PBEsol run on InMnRh2 (No. 123) finished: energy of formation = -0.3 eV/atom
SevenNet-l3i5 (machine-learned potential) run on Ti2V3N5 (No. 187) finished: energy of formation = -1.3 eV/atom